Task: estimate the optB86b-vdW result for the (11-20) face of KZnSb (potassium zinc antimonide) in P-6m2 (11.2 Å thick) (remark: doubtful: it includes the strain energy of another functional's geometry).
Answer: γ_surf 0.52 J/m2

Q: What does r2SCAN+rVV10 give for the (100) face of intermetallic BaScSn in P4/nmm (5.0 Å thick)?
A: The work function φ is 2.73 eV.

Q: What does vdW-DF-cx give for the (11-20) face of intermetallic YInSn in P3m1 (11.4 Å thick)?
A: The work function φ is 3.81 eV.

Q: What does HISS give for intermetallic NiGa₅ in I4/mcm (remark: doubtful)?
A: The DOS near EF (about ±0.4 eV) is 0.188 states/eV per atom.